NbZnGa in P4/nmm, (100) surface, 5.5 Å film by optB88-vdW -> work function Φ 4.25 eV
Y$_3$Bi$_2$S (10-10) surface in P-3m1, film thickness 14.6 Å by HSEsol -> work function Φ 3.39 eV